fivefold-coordinated site on ScF$_{3}$(100), ligand transfer F* + SiCl4 → Cl* + SiFCl3, which hands Cl to a top Sc atom (originally bonded to 5 F), in-plane supercell area: 1.62 nm2 by transition-state theory on ωB97M-V//r2SCAN+rVV10 (remark: r2SCAN+rVV10 missed its lab check on barriers) → log10 of the rate per vacant site in s⁻¹ for barrier crossing from the gas phase, 1 Torr and 150 °C 4.4, log10 of the rate per vacant site in s⁻¹ for barrier crossing from the gas phase, 1 Torr and 250 °C 3.6, log10 of the rate per vacant site in s⁻¹ for barrier crossing from the gas phase, 1 Torr and 350 °C 3.1, log10 of the surface reaction rate constant in s⁻¹ at 150 °C, from the adsorbed state 8.5, log10 of the surface reaction rate constant in s⁻¹ at 250 °C, from the adsorbed state 9.1, log10 of the surface reaction rate constant in s⁻¹ at 350 °C, from the adsorbed state 9.5
reaction Co(iPr-amd)2* → Co(CH3CH(CH2)NC(CH3)NCH(CH3)CH3)(iPr-amd)* + H* on Co/Si-terminated CoSi(100) precovered with 10.2 H per nm², 1.56 nm² cell, iPr-amd: N,N'-diisopropylacetamidinate by harmonic transition-state theory on rev-vdW-DF2 (remark: this method missed its lab check on clean surfaces' barriers; close to its periodic image, so may depend on the cell's size; may be too fast, as any rise to the separated fragments isn't counted) → log10 k$_{fwd}$ (s⁻¹) at 200 °C 5.4, log10 k$_{fwd}$ (s⁻¹) at 300 °C 6.6, log10 k$_{fwd}$ (s⁻¹) at 400 °C 7.5
gaseous SbCl3(py), name: trichloro(pyridine)antimony by ωB97M-V//ωB97X-D3(BJ) → ΔE for cation relaxation from the neutral equilibrium structure -0.79 eV, anion total energy change from the neutral's equilibrium geometry to its own (a weakly bound complex of fragments) -1.48 eV
beryllium and zirconium co-doped AlN, rocksalt phase, at 4.17% and 4.17% of the cation sites, respectively, fully relaxed, single Al$_{44}$Be$_{2}$Zr$_{2}$N$_{48}$ SQS by r2SCAN+rVV10 → effective coordination number around Al 5.9, average length of bonds to Al 2.023 Å, effective coordination number around Zr 5.9, average length of bonds to Zr 2.128 Å, effective coordination number around Be 3.1, average length of bonds to Be 1.766 Å